DFT results

Sc2FeGaC in P4/mmm / DFT-HSE06 (remark: without LO-TO splitting) / highest Γ-point phonon frequency: 775 cm^-1
tetragonal TiFe<sub>2</sub>Sn in No. 123 / DFT-PBEsol (remark: without LO-TO splitting) / highest Γ-point phonon frequency: 304 cm^-1